r2SCAN+rVV10 run on SiMe3(OH) adsorbed on β-Si3N4(0001) with 6.0 NH2 and 6.0 NH per nm², molecularly adsorbed at 0.67 per nm² finished: total Bader charge summed over the adsorbate atoms, net of nuclear charge = -0.05 e, vacuum-level change caused by the adsorbate = 0.19 eV
r2SCAN+rVV10 run on CoCp(CO)2 adsorbed on hydroxylated α-Al2O3(0001), with 15.3 bridging OH per nm², molecularly adsorbed at 0.73 per nm² finished: total Bader charge summed over the adsorbate atoms, net of nuclear charge = 0.01 e, vacuum-level change caused by the adsorbate = -0.21 eV
r2SCAN+rVV10 run on HF adsorbed on fluorinated rutile GeO₂(110) with 5.6 terminal and 5.6 bridging F per nm², molecularly adsorbed at 0.93 per nm² finished: total Bader charge summed over the adsorbate atoms, net of nuclear charge = 0.00 e, vacuum-level change caused by the adsorbate = 0.20 eV
rev-vdW-DF2 run on CH₂C(O)O on the (101̄5) surface of ruthenium finished: q_Bader(ads) = -0.88 e, ΔWF on adsorption, 1.35 nm² per adsorbate = 0.25 eV, ω_max of the adsorbate (harmonic) = 3088 cm⁻¹
rev-vdW-DF2 run on Me-amd adsorbed on Si-terminated NiSi2(111), Me-amd: N,N'-dimethylacetamidinate finished: q_Bader(ads) = -0.84 e, ΔWF on adsorption, 1.15 nm² per adsorbate = -1.42 eV, ω_max of the adsorbate (harmonic) = 3070 cm⁻¹
r2SCAN+rVV10 run on MoO₂Cl₂ adsorption on AlN(0001) covered by NH₂ on 0.75 and NH₃ on 0.25 of the top Al atoms, molecularly adsorbed at 1.00 per nm² (remark: the slab has an unscreened polarization field) finished: total Bader charge summed over the adsorbate atoms, net of nuclear charge = -0.21 e, vacuum-level change caused by the adsorbate = 1.50 eV
rev-vdW-DF2 run on SiH₂OH–MoSi₂(110) adsorption system (tetragonal substrate, molybdenum/silicon surface termination) finished: q_Bader(ads) = -0.14 e, ΔWF on adsorption, 1.25 nm² per adsorbate = 0.26 eV, ω_max of the adsorbate (harmonic) = 3644 cm⁻¹
rev-vdW-DF2 run on SiH₄ adsorbed on the mixed cobalt/silicon-terminated (100) face of CoSi already carrying 20.5 cobalt adatoms per square nanometer, simulation cell of 1.17 nm² in the surface plane (remark: it may split as it lands) finished: q_Bader(ads) = -0.06 e, adsorption-induced work function change = -0.01 eV, ω_max of the adsorbate (harmonic) = 2128 cm⁻¹
r2SCAN+rVV10 run on SiH₂I₂/H/Si₀.₅Ge₀.₅(100)-(2×1) with 1 ML H, i.e. one H per surface dimer atom, molecularly adsorbed at 0.82 per nm² (remark: one random arrangement of the alloy) finished: total Bader charge summed over the adsorbate atoms, net of nuclear charge = 0.00 e, vacuum-level change caused by the adsorbate = 0.10 eV
r2SCAN+rVV10 run on H₂O/Si(110):H, with each top-layer Si bonded to a single H, molecularly adsorbed at 0.80 per nm² finished: total Bader charge summed over the adsorbate atoms, net of nuclear charge = -0.01 e, vacuum-level change caused by the adsorbate = -0.03 eV
rev-vdW-DF2 run on Si2 adsorbed on Al/Ir-terminated IrAl(110) finished: q_Bader(ads) = 0.25 e, ΔWF on adsorption, 1.02 nm² per adsorbate = -0.18 eV, ω_max of the adsorbate (harmonic) = 290 cm⁻¹
rev-vdW-DF2 run on TiCl adsorbed on the Al-terminated Al₃Ti(110) surface finished: q_Bader(ads) = 0.42 e, ΔWF on adsorption, 1.4 nm² per adsorbate = 0.47 eV, ω_max of the adsorbate (harmonic) = 434 cm⁻¹
r2SCAN+rVV10 run on adsorbed H₂S on 4H-SiC(0001):H with every surface Si site bearing one H, molecularly adsorbed at 1.02 per nm² finished: total Bader charge summed over the adsorbate atoms, net of nuclear charge = 0.00 e, vacuum-level change caused by the adsorbate = 0.37 eV
rev-vdW-DF2 run on Si(CH₃)₂(OH) on the (110) surface of tungsten finished: q_Bader(ads) = -0.30 e, ΔWF on adsorption, 1.14 nm² per adsorbate = -0.79 eV, ω_max of the adsorbate (harmonic) = 3608 cm⁻¹
rev-vdW-DF2 run on SiH₂Cl₂ on Cl-covered, Si-terminated TiSi₂(111) (C54 phase, Cl coverage 10.3 nm⁻²), simulation cell of 1.36 nm² in the surface plane (remark: the surface itself rearranges; the layer rearranges into a lower form than its reference; an adsorbed state may be short-lived; the layer has a lower arrangement that the search missed; may include a further rebuilding of the surface) finished: q_Bader(ads) = 0.00 e, adsorption-induced work function change = -0.05 eV, ω_max of the adsorbate (harmonic) = 2217 cm⁻¹
rev-vdW-DF2 run on Al(C2H5)Cl adsorbed on Al-terminated RuAl(100) finished: q_Bader(ads) = 0.28 e, ΔWF on adsorption, 1.07 nm² per adsorbate = 0.24 eV, ω_max of the adsorbate (harmonic) = 2983 cm⁻¹
r2SCAN+rVV10 run on In(NMe2)3 adsorbed on hydroxylated wurtzite ZnO(10-10), with 3.0 terminal OH, 3.0 bridging OH and 3.0 H2O per nm², molecularly adsorbed at 0.75 per nm² (remark: at best metastable, as a reacted form is lower in r2SCAN+rVV10; a bond of the surface opens) finished: total Bader charge summed over the adsorbate atoms, net of nuclear charge = 0.02 e, vacuum-level change caused by the adsorbate = 0.13 eV
rev-vdW-DF2 run on MoCl adsorbed on Mo(110) finished: q_Bader(ads) = -0.39 e, ΔWF on adsorption, 1.12 nm² per adsorbate = -0.13 eV, ω_max of the adsorbate (harmonic) = 267 cm⁻¹
r2SCAN+rVV10 run on NO on clean Ni(111), molecularly adsorbed at 1.20 per nm² finished: total Bader charge summed over the adsorbate atoms, net of nuclear charge = -0.58 e, work function change upon adsorption = 0.28 eV, absolute Hirshfeld spin moment of the adsorbate = 0.29 μ_B
rev-vdW-DF2 run on surface-bound CH₃CH₂CH₂ on aluminum-terminated θ-CuAl₂(001) finished: q_Bader(ads) = -0.72 e, ΔWF on adsorption, 1.46 nm² per adsorbate = 0.04 eV, ω_max of the adsorbate (harmonic) = 2999 cm⁻¹
r2SCAN+rVV10 run on SiH4 adsorbed on α-cristobalite SiO2(101) with 4.9 Cl per nm², coverage 0.61 per nm², intact finished: total Bader charge summed over the adsorbate atoms, net of nuclear charge = 0.00 e, vacuum-level change caused by the adsorbate = 0.01 eV
r2SCAN+rVV10 run on 1,2,4-triazole adsorbed on bare Cu(111), molecularly adsorbed at 1.14 per nm² finished: total Bader charge summed over the adsorbate atoms, net of nuclear charge = 0.05 e, work function change upon adsorption = -0.66 eV
r2SCAN+rVV10 run on Al(NMe2)3 adsorbed on bare NiAl(110), molecularly adsorbed at 1.08 per nm² finished: total Bader charge summed over the adsorbate atoms, net of nuclear charge = -0.28 e, work function change upon adsorption = -1.08 eV
rev-vdW-DF2 run on cyclo[CH(O)CH2CH2CHCHCH2CH2CH] adsorbed on Ir(111) (remark: some starts fell apart, so it may be short-lived) finished: q_Bader(ads) = -0.55 e, ΔWF on adsorption, 1.03 nm² per adsorbate = -1.20 eV, ω_max of the adsorbate (harmonic) = 2956 cm⁻¹